- wurtzite GaN with Ca on 4.17% of the cation sites and Ti on 4.17% of the cation sites, stress-free, one quasi-random Ga44Ca2Ti2N48 cell: HSE06 (remark: this method missed its lab check) theoretical energy band gap (counting any defect levels) 3.24 eV
- glassy InGaZnO4, In atom (bonded to 6 O; to 5 O without the defect; 3.87 Å from the defect) at an O vacancy (charge +2; the missing O was bonded to 1 In, 2 Ga and 1 Zn; nearest metals In at 2.3 Å, Zn at 2.3 Å, Ga at 2.4 Å, Ga at 2.7 Å and Ga at 2.9 Å): LAK on r²SCAN geometries (remark: such values missed their lab check, which had only other elements; a learned potential made the glass; includes a lasting rearrangement of the glass) C_Q(¹¹⁵In) -188 MHz
- InGaZnO4 (R3m) with Sn on 11.1% of the In sites (1.4×10²¹ cm⁻³), crystal with Ga and Zn in separate layers, periodic array of neutral dopants, at the undoped r2SCAN lattice, no spin-orbit coupling: r2SCAN (remark: not checked against measurements) carrier group velocity at the Fermi surface divided by that of the pristine host band, corrected for the array's zone folding 0.99, Bloch spectral weight of the unfolded band at the Fermi level E_F 97 %, fraction of the band's weight on tin at the Fermi surface 4.3 %, fraction of the band on the replaced host atom prior to doping, at the Fermi surface 3.0 %
- gaseous AlMe2(tBu)⁻, doublet, anion of: (tert-butyl)dimethylaluminium: ωB97X-D3(BJ) (remark: the ion is at best metastable) ZPVE 5.181 eV
- Mo(NtBu)2(NMe2)2 adsorbed on Si0.5Ge0.5(100)-(2×1), with one H on each dimer atom, coverage 0.41 per nm², intact: HSE06-D3//r²SCAN+rVV10 (remark: not checked against measurements; one random arrangement of the alloy) adsorption energy (negative if bound) -0.90 eV
- substrate-free ultrathin HfO2 film (polar orthorhombic Pmn21 parent phase, (110) orientation, 3 cation layers), indices based on a 3.4 × 5.1 × 3.8 Å unit cell, bare surfaces: r²SCAN+rVV10 (remark: not checked against measurements) interlayer spacing between cation layers 1 and 2 (numbered from the surface, averaged over both faces) 2.805 Å
- substrate-free alpha-Al2O3 film (R-3c corundum) with (11-20) orientation and 6 layers of cations, indexed with a = 4.8 Å, b = 4.8 Å, c = 13.0 Å, slab cell relaxed in plane, per-area values normalized to the as-cut area, no adsorbates: r²SCAN on r²SCAN+rVV10 geometries (remark: not checked against measurements) surface formation energy (mean of both faces) 2.27 J m⁻², energy relative to the bulk α (corundum, R-3c) phase 419.6 meV per cation, absolute difference in E_vac between the top and bottom surfaces 0.00 eV
- Be-substituted rocksalt MgO (4 Be_Mg per 16-f.u. cell), one quasi-random cell, (111) film clamped to the lattice of VN, space group P1, pseudocubic axes a ≤ b ≤ c: PBEsol (remark: not checked against measurements; for one orientation of the dopants; includes local shifts around the defects) mean polar off-centring of magnesium along the a axis 0.028 Å, average polar displacement of Mg along b 0.040 Å, average c-axis polar displacement of magnesium atoms 0.015 Å, point-charge polarization with formal ionic charges 35.4 μC cm⁻²